{"formula": "tetragonal Cs₂Na₂Mg₄SbAs₃", "sg": "No. 107", "case": "-2.4% biaxial strain in the (001) plane", "xc": "rMGGAC", "calculated energy band gap [eV]": 1.9}
{"formula": "monoclinic K₂SnHfSe₄", "sg": "No. 10", "case": "+3.38% shear strain between [100] and [010]", "xc": "r²SCAN+SOC", "calculated energy band gap [eV]": 0.2}